First-principles data

According to DFT (r2SCAN), tetragonal In2MgBa3 (P4/mmm) has a g(EF) of 0.82 per eV per atom.
At the DFT (r2SCAN) level, cubic PdMoZrHf (F-43m) shows a g(EF) of 0.42 per eV per atom.